[DFT (r2SCAN)] Zr6RuAs2 in P-62m: density = 7.41 g/cm³, energy above competing phases = 62 meV/atom, cohesive energy = 5.95 eV/atom, states at Fermi level = 1.09 per eV per atom
[DFT (r2SCAN)] rubidium hexafluoroantimonate in R-3: density = 4.14 g/cm³, cohesive energy = 3.86 eV/atom
[DFT (r2SCAN)] Nb2AsS2 in R3m: density = 5.63 g/cm³, states at Fermi level = 0.54 per eV per atom
[DFT (r2SCAN)] CsSm2CuSe4 in Cmcm: density = 5.92 g/cm³, energy above competing phases = -18 meV/atom
[r2SCAN+rVV10] Rb2MgCdSb2 in P-6m2: density = 4.17 g/cm³, energy above competing phases = 70 meV/atom, cohesive energy = 2.28 eV/atom
[DFT (r2SCAN)] BaCo2Ge2O7 in Cmcm: density = 4.68 g/cm³, energy above competing phases = 40 meV/atom, cohesive energy = 5.13 eV/atom
[r2SCAN+rVV10] Ba4AcSbTe4 in I4/mmm: density = 5.56 g/cm³, energy above competing phases = 24 meV/atom, cohesive energy = 4.52 eV/atom
[DFT (r2SCAN)] Ca2Pd2Hg in Immm: density = 7.28 g/cm³, energy above competing phases = -27 meV/atom, cohesive energy = 3.27 eV/atom, states at Fermi level = 0.41 per eV per atom
[r2SCAN+rVV10] Mg3MnSe4 in P-43m: density = 3.57 g/cm³, energy above competing phases = 33 meV/atom, cohesive energy = 3.77 eV/atom
[DFT (r2SCAN)] Li2AlO2F in P-3m1: density = 3.19 g/cm³, cohesive energy = 5.25 eV/atom
[r2SCAN+rVV10] Ba2GeSi in Amm2: density = 4.91 g/cm³, energy above competing phases = 7 meV/atom, cohesive energy = 3.98 eV/atom, states at Fermi level = 0.24 per eV per atom
[DFT (r2SCAN)] Cs2WO4 in C2: density = 3.90 g/cm³, cohesive energy = 5.26 eV/atom
[r2SCAN+rVV10] Rb2ZrTe3 in Cmc2_1: density = 4.34 g/cm³, cohesive energy = 3.73 eV/atom
[DFT (r2SCAN)] IrSn in P-62m: density = 12.98 g/cm³, energy above competing phases = 16 meV/atom, cohesive energy = 5.43 eV/atom, states at Fermi level = 0.19 per eV per atom
[DFT (r2SCAN)] Sc2Ir5GaSi2 in P4/mbm: density = 12.94 g/cm³, energy above competing phases = 17 meV/atom, cohesive energy = 6.52 eV/atom, states at Fermi level = 0.28 per eV per atom
[DFT (r2SCAN)] barium tellurite in R3m: density = 5.98 g/cm³, energy above competing phases = 110 meV/atom, cohesive energy = 4.55 eV/atom
[DFT (r2SCAN)] osmium disulfide in Pnnm: density = 9.06 g/cm³, energy above competing phases = 27 meV/atom, cohesive energy = 5.15 eV/atom [experiment: OsS2 (Pa-3): cohesive energy 5.11 eV per atom (heats of formation); OsS2 (cubic, Pa-3): density 9.47 g/cm³]
[DFT (r2SCAN)] CaBiH in P4/nmm: density = 6.17 g/cm³, energy above competing phases = 98 meV/atom, cohesive energy = 2.82 eV/atom, states at Fermi level = 0.17 per eV per atom
[DFT (r2SCAN)] CuBeGe3As5 in P1: density = 5.25 g/cm³, energy above competing phases = 10 meV/atom, cohesive energy = 3.49 eV/atom
[DFT (r2SCAN)] Ti3N2H2 in R-3m: density = 4.91 g/cm³, energy above competing phases = -4 meV/atom, cohesive energy = 5.41 eV/atom, states at Fermi level = 0.32 per eV per atom
[r2SCAN+rVV10] LiBiSn2Te4 in C2/m: density = 6.53 g/cm³, energy above competing phases = 14 meV/atom, cohesive energy = 3.08 eV/atom
[r2SCAN+rVV10] KSbBr2Cl2 in P2/c: density = 3.44 g/cm³, cohesive energy = 2.86 eV/atom
[DFT (r2SCAN)] rock-salt gallium(II) telluride: density = 6.52 g/cm³, energy above competing phases = 229 meV/atom, cohesive energy = 2.77 eV/atom, states at Fermi level = 0.37 per eV per atom [experiment: GaTe (monoclinic, C2/m): density 5.44 g/cm³]
[DFT (r2SCAN)] La2AgSBr5 in Cm: density = 5.13 g/cm³, cohesive energy = 4.19 eV/atom